Computed values

SrPtIO6 in P312, No. 149
functional: r2SCAN shifted to the HSE06 gap
computed excess of the optical onset over the energy gap: 0.05 eV
direct absorption onset at α = 10 μm⁻¹: 1.39 eV
α_dir(589 nm): 11 per μm
ideal PCE at 0.5 μm absorber thickness (direct transitions only): 20.3 %

Tl3TiOF5 in P1
functional: r2SCAN shifted to the HSE06 gap
computed excess of the optical onset over the energy gap: 0.44 eV
ideal PCE at 0.5 μm absorber thickness (direct transitions only): 0.0 %

C15H10ClFO in P-1, No. 2
functional: r2SCAN+rVV10 shifted to the HSE06 gap
computed excess of the optical onset over the energy gap: 0.14 eV

CrGeOS in P1
functional: r2SCAN shifted to the HSE06 gap
computed excess of the optical onset over the energy gap: 0.24 eV
direct absorption onset at α = 10 μm⁻¹: 1.79 eV
α_dir(589 nm): 15 per μm
ideal PCE at 0.5 μm absorber thickness (direct transitions only): 23.5 %

Rb2Cu3Br8 in P-1
functional: r2SCAN+rVV10 shifted to the HSE06 gap
computed excess of the optical onset over the energy gap: 0.13 eV
direct absorption onset at α = 10 μm⁻¹: 2.37 eV
α_dir(589 nm): 1.6 per μm
ideal PCE at 0.5 μm absorber thickness (direct transitions only): 19.2 %

PbYbF6 in C2/m
functional: r2SCAN shifted to the HSE06 gap
computed excess of the optical onset over the energy gap: 0.04 eV
direct absorption onset at α = 10 μm⁻¹: 2.44 eV
α_dir(589 nm): 0.00 per μm
ideal PCE at 0.5 μm absorber thickness (direct transitions only): 12.1 %

FrRbSb3 in Fmmm, No. 69
functional: r2SCAN shifted to the HSE06 gap + spin-orbit coupling
computed excess of the optical onset over the energy gap: 0.09 eV
α_dir(589 nm): 9.2 per μm

RbTaS3 in P21/m, No. 11
functional: r2SCAN+rVV10 shifted to the HSE06 gap
computed excess of the optical onset over the energy gap: 0.16 eV
direct absorption onset at α = 10 μm⁻¹: 2.27 eV
α_dir(589 nm): 8.5 per μm
ideal PCE at 0.5 μm absorber thickness (direct transitions only): 25.7 %

HgP2 in P63/mmc, No. 194
functional: r2SCAN+rVV10 shifted to the HSE06 gap
computed excess of the optical onset over the energy gap: 0.24 eV
ideal PCE at 0.5 μm absorber thickness (direct transitions only): 6.9 %

Cs3Ca2Cl6 in I4/mmm, No. 139
functional: r2SCAN+rVV10 shifted to the HSE06 gap
computed excess of the optical onset over the energy gap: 0.01 eV
direct absorption onset at α = 10 μm⁻¹: 1.63 eV
α_dir(589 nm): 4.8 per μm
ideal PCE at 0.5 μm absorber thickness (direct transitions only): 23.1 %

Ag2CuPuCl8 in P-1, No. 2
functional: r2SCAN+rVV10 shifted to the HSE06 gap
computed excess of the optical onset over the energy gap: 0.08 eV
α_dir(589 nm): 26 per μm

Na2MnPa2Se6 in C2/m, No. 12
functional: r2SCAN+rVV10 shifted to the HSE06 gap
computed excess of the optical onset over the energy gap: 0.11 eV
α_dir(589 nm): 0.56 per μm
ideal PCE at 0.5 μm absorber thickness (direct transitions only): 18.4 %

RbFe2AuBr8 in P-1, No. 2
functional: r2SCAN+U+rVV10 shifted to the HSE06 gap
computed excess of the optical onset over the energy gap: 0.12 eV
ideal PCE at 0.5 μm absorber thickness (direct transitions only): 12.8 %

K3BiF7 in Cm, No. 8
functional: r2SCAN shifted to the HSE06 gap
computed excess of the optical onset over the energy gap: 0.08 eV
direct absorption onset at α = 10 μm⁻¹: 1.51 eV
α_dir(589 nm): 0.00 per μm
ideal PCE at 0.5 μm absorber thickness (direct transitions only): 5.5 %

Na3Co2PdO6 in C2, No. 5
functional: r2SCAN+U shifted to the HSE06 gap
computed excess of the optical onset over the energy gap: 0.09 eV
direct absorption onset at α = 10 μm⁻¹: 2.69 eV
α_dir(589 nm): 0.00 per μm
ideal PCE at 0.5 μm absorber thickness (direct transitions only): 10.5 %

Cs6Br5 in C2/m, No. 12
functional: r2SCAN+rVV10 shifted to the HSE06 gap
computed excess of the optical onset over the energy gap: 0.20 eV
direct absorption onset at α = 10 μm⁻¹: 0.89 eV
α_dir(589 nm): 3.7 per μm
ideal PCE at 0.5 μm absorber thickness (direct transitions only): 12.9 %

ordered LiVSe0.5S1.5 in P3m1, No. 156
functional: r2SCAN shifted to the HSE06 gap
computed excess of the optical onset over the energy gap: 0.39 eV
direct absorption onset at α = 10 μm⁻¹: 1.51 eV
α_dir(589 nm): 26 per μm
ideal PCE at 0.5 μm absorber thickness (direct transitions only): 23.9 %

KRuIrO6 in P312, No. 149
functional: r2SCAN shifted to the HSE06 gap
computed excess of the optical onset over the energy gap: 0.08 eV
α_dir(589 nm): 35 per μm

K2NaNiF6 in I4/mmm, No. 139
functional: r2SCAN+U shifted to the HSE06 gap
computed excess of the optical onset over the energy gap: 0.08 eV
direct absorption onset at α = 10 μm⁻¹: 5.43 eV
ideal PCE at 0.5 μm absorber thickness (direct transitions only): 2.3 %

Tl3Ac2NpS6 in C2/m
functional: r2SCAN+rVV10 shifted to the HSE06 gap
computed excess of the optical onset over the energy gap: 0.07 eV
ideal PCE at 0.5 μm absorber thickness (direct transitions only): 10.0 %

Ca5NbN4F2 in Amm2, No. 38
functional: r2SCAN shifted to the HSE06 gap
computed excess of the optical onset over the energy gap: 0.23 eV
direct absorption onset at α = 10 μm⁻¹: 1.56 eV
α_dir(589 nm): 4.7 per μm
ideal PCE at 0.5 μm absorber thickness (direct transitions only): 24.6 %

LiNpCl6 in C2/m, No. 12
functional: r2SCAN+rVV10 shifted to the HSE06 gap
computed excess of the optical onset over the energy gap: 0.53 eV
direct absorption onset at α = 10 μm⁻¹: 3.41 eV
α_dir(589 nm): 0.00 per μm
ideal PCE at 0.5 μm absorber thickness (direct transitions only): 5.3 %

Cs2NiI4 in P4/mmm, No. 123
functional: r2SCAN+U+rVV10 shifted to the HSE06 gap
computed excess of the optical onset over the energy gap: 0.36 eV
direct absorption onset at α = 10 μm⁻¹: 3.02 eV
α_dir(589 nm): 0.00 per μm
ideal PCE at 0.5 μm absorber thickness (direct transitions only): 10.5 %

ordered TeIBr in P1, No. 1
functional: r2SCAN+rVV10 shifted to the HSE06 gap
computed excess of the optical onset over the energy gap: 0.18 eV
α_dir(589 nm): 14 per μm

Li3Ce3PaS8 in R-3m
functional: r2SCAN shifted to the HSE06 gap
computed excess of the optical onset over the energy gap: 0.11 eV
direct absorption onset at α = 10 μm⁻¹: 1.63 eV
α_dir(589 nm): 3.3 per μm
ideal PCE at 0.5 μm absorber thickness (direct transitions only): 28.4 %

K2Ge3Te5 in C2/m, No. 12
functional: r2SCAN shifted to the HSE06 gap + spin-orbit coupling
computed excess of the optical onset over the energy gap: 0.12 eV
direct absorption onset at α = 10 μm⁻¹: 1.22 eV

β-FeSe in P4/nmm, No. 129
functional: r2SCAN+rVV10 shifted to the HSE06 gap
computed excess of the optical onset over the energy gap: 0.04 eV
direct absorption onset at α = 10 μm⁻¹: 2.54 eV
α_dir(589 nm): 2.0 per μm
ideal PCE at 0.5 μm absorber thickness (direct transitions only): 19.9 %

CaBiF6 in R-3, No. 148
functional: r2SCAN shifted to the HSE06 gap
computed excess of the optical onset over the energy gap: 0.08 eV
direct absorption onset at α = 10 μm⁻¹: 1.63 eV
α_dir(589 nm): 0.00 per μm
ideal PCE at 0.5 μm absorber thickness (direct transitions only): 4.3 %

AgIBr2 in C2/m, No. 12
functional: r2SCAN+rVV10 shifted to the HSE06 gap
computed excess of the optical onset over the energy gap: 0.33 eV
α_dir(589 nm): 3.5 per μm

CsVSe2S in P-1, No. 2
functional: r2SCAN+rVV10 shifted to the HSE06 gap
computed excess of the optical onset over the energy gap: 0.16 eV
direct absorption onset at α = 10 μm⁻¹: 1.62 eV
α_dir(589 nm): 6.6 per μm
ideal PCE at 0.5 μm absorber thickness (direct transitions only): 26.4 %

(O2)FeF6 in P-1
functional: r2SCAN+rVV10 shifted to the HSE06 gap
computed excess of the optical onset over the energy gap: 0.01 eV
direct absorption onset at α = 10 μm⁻¹: 3.14 eV
α_dir(589 nm): 0.00 per μm
ideal PCE at 0.5 μm absorber thickness (direct transitions only): 7.1 %

Cs2CoCrS4 in Fddd
functional: r2SCAN+rVV10 shifted to the HSE06 gap
computed excess of the optical onset over the energy gap: 0.04 eV
direct absorption onset at α = 10 μm⁻¹: 1.20 eV
α_dir(589 nm): 4.7 per μm
ideal PCE at 0.5 μm absorber thickness (direct transitions only): 31.8 %